Calculated properties

At the GGA-PBEsol level, the layered Ruddlesden-Popper perovskite Sr₃Zr₂O₇ ((001) film at 0% biaxial strain, space group Cmc21, the ideal Ruddlesden-Popper cell's axes a ≤ b) (remark: the same calculation in r2SCAN+rVV10 missed its lab check; r2SCAN+rVV10 missed a lab check of how strain shifts anatase's soft mode) shows a soft phonon frequency for polarization along a of 133 cm⁻¹, a soft TO mode frequency for E ∥ b of 133 cm⁻¹, a soft-mode frequency along the c axis of 152 cm⁻¹, a soft-mode share of the a-axis lattice permittivity of 0.20, a soft-mode share of the b-axis lattice permittivity of 0.20 and a Δε_soft/ε_ion along c of 0.16.
According to transition-state theory with Eckart tunneling on ωB97M-V//ωB97X-D3(BJ), the insertion channel of the gas-phase SiH₂ + Al(CH₃)₂Cl reaction leading to Al(SiH₂Cl)(CH₃)₂ (remark: this method missed its lab check on rates; in ωB97M-V at 300 °C it's limited by collisions, so only an upper bound; overstated, as the saddle lies below the reactants; may be far slower at low pressure) has a log10 per-collision reaction probability (HPL, 100 °C) of 0.0, a log10 per-collision reaction probability (HPL, 200 °C) of 0.0, a log10 per-collision reaction probability (HPL, 300 °C) of 0.0 and a log10 per-collision reaction probability (HPL, 400 °C) of 0.0.
According to LAK + defect scattering theory, a Si monovacancy (V_Si) in orthorhombic PtSi (Pnma) (remark: not checked against measurements; the crystal distorts easily, so it may depend on the cell) has a direction-averaged residual resistivity per atomic percent in the dilute limit of 17.7 μΩ cm per at.%.
According to DFT-LDA, Ga₀.₇₅Sc₀.₂₅N, layered hexagonal, buckling suppressed by constraint, Lu dopant on 2.08% of cation sites (no applied stress, one SQS realization with cell contents Ga₃₅Sc₁₂LuN₄₈) (remark: not checked against measurements) has an a lattice parameter of 3.401 Å and a c lattice parameter of 4.521 Å.
At the GGA-PBEsol level, Zr2Ni2In (P4/mbm) (r2SCAN structure) shows an a-axis ρ₀λ figure of merit in the constant-mean-free-path approximation of 27.1 ×10⁻¹⁶ Ω m², a ρ₀λ product along c (constant mean free path approximation) of 8.27 ×10⁻¹⁶ Ω m² and a ρ·λ (constant-MFP model, with ρ taken as 3/Tr σ) of 15.4 ×10⁻¹⁶ Ω m².
According to transition-state theory on rev-vdW-DF2//r²SCAN+rVV10, bis(tert-butylimido)bis(dimethylamido)molybdenum adsorbed on a full inhibitor layer of butanethiol (bound by BuSH → C4H9S* + ½ H2; 5.6 per nm²) on TiN(100) (clean surface) (1.78 nm² surface unit cell, gas-phase pressure of 10 Pa) (remark: not checked against measurements; the reference layer relaxed to a lower form; with estimated vibrations) has a log10 θ_eq of the intact molecule at 250 °C, neglecting reactions of -11.8.
At the HSE06 on r²SCAN+rVV10 geometries level, P42/nmc tetragonal Hf₀.₅Zr₀.₅O₂, Sm on 12.5% of cation sites, compensating O vacancies on 3.12% of O sites (no applied stress, one SQS realization with cell contents Hf₁₄Zr₁₄Sm₄O₆₂) (remark: the same calculation in r2SCAN+rVV10 missed its lab check; the polar phase is strongly distorted; the tetragonal cell is distorted, and is tetragonal only on average; nearer to cubic than to tetragonal) shows a relative energy with respect to the ferroelectric Pca2_1 phase of -21.8 meV per formula unit.
According to PW6B95-D3(BJ)//ωB97X-D3(BJ), an intermediate minimum on the potential energy surface for the gas-phase ligand exchange Rh(CH₂CHCH₂)(CO)₂ + AlCl₃ → RhCl(CO)₂ + Al(CH₂CHCH₂)Cl₂ (singlet, both breaking and forming bonds present) (remark: not checked against measurements) has a relative enthalpy at 298 K (vs. separated reactants) of -65.4 kJ mol⁻¹.
According to detailed balance with unit sticking on RPBE//rev-vdW-DF2, CH₃CCH/CoSi₂(110) with mixed Co/Si termination (remark: the same calculation in rev-vdW-DF2 missed its lab check on binding energies) has a log10 of the rate constant for desorption in s⁻¹ at 200 °C of 0.7, a log10 of the rate constant for desorption in s⁻¹ at 300 °C of 3.6 and a log10 of the rate constant for desorption in s⁻¹ at 400 °C of 5.7.
According to r²SCAN + a Boltzmann size-effect model, C49 HfSi₂ (Cmcm) ((010) single crystal, transport along [001], fully diffuse surface scattering (p = 0)) (remark: not checked against measurements; its bulk resistivity comes from a calculation that missed its lab check) has a line resistivity at 295 K (5 nm CD, aspect ratio 1) of 39.9 μΩ cm, a line resistivity at 295 K (10 nm CD, aspect ratio 1) of 25.9 μΩ cm and a line resistivity at 295 K (20 nm CD, aspect ratio 1) of 18.7 μΩ cm.
At the r²SCAN level, a Ge dangling bond (backed by three Si) with added H near the interface of SiO2 on relaxed Si0.75Ge0.25(001) (Si₀.₇₅Ge₀.₂₅ side of interface 2, d = 0.6 Å) (remark: one site in one model; this method missed its lab check) shows a Ge–H interatomic distance, q = 0 of 1.520 Å, a harmonic ν(Ge-H) at charge state 0 of 2162 cm⁻¹, an anharmonic Ge-H stretch LVM frequency, charge state 0 of 2097 cm⁻¹, a harmonic ω(Ge-D) at charge state 0 of 1539 cm⁻¹ and an anharmonic Ge-D LVM wavenumber, q = 0 of 1507 cm⁻¹.
At the DD-PBE0 on HSE06 geometries level, the O interstitial (Oᵢ) in beta-Si₃N₄ (P6₃/m) (charge +1, spin 1/2, about C1 symmetry, nucleus: N with 1 O at 1.30 Å and 2 Si at 1.80 Å, with the most spin) shows an isotropic ¹⁴N hfcc of 27.9 MHz, an axial part b of the ¹⁴N hyperfine interaction (A∥ = a_iso + 2b) of 33.0 MHz, a ¹⁴N NQCC of 4.36 MHz and a Voronoi spin population of the atom of 0.581 electrons.